Formula  System  Theory  Remark  Result
clean Si(100)-p(2×2) with buckled dimers  etch step CCl4(g) → CCl (on 3 Si) + 3 Cl (each on 1 Si), with the surface's Si-Si parted (CCl4 breaking its C-Cl bond), cell area 1.18 nm²  RPBE//r²SCAN+rVV10  not checked against measurements  activation barrier (from the start of the path) -0.02 eV; transition-state energy (relative to the separated reactants) 0.15 eV; reverse barrier 4.98 eV; overall barrier (largest rise from any state to a later one) 0.16 eV
amorphous SiO2 surface bearing 4.1 OH groups per nm²  reaction O-[C3H9Si]* + Ru(acac)3 → O-Ru(acac)2* + [C3H9Si]acac (Ru(acac)3 = tris(acetylacetonato)ruthenium) at a full inhibitor layer of (dimethylamino)trimethylsilane (bound by SiMe3(NMe2) + H* → SiC3H9* + C2H7N; 2.8 per nm²), less one molecule per cell,, supercell area of 1.45 nm²  HSE06-D3(BJ)//r²SCAN+rVV10  not checked against measurements; a higher saddle may lie on the way; crowded by its periodic images; one patch of a glass that a learned potential made; the slab has a lower form  activation barrier (from the adsorbed state) 3.72 eV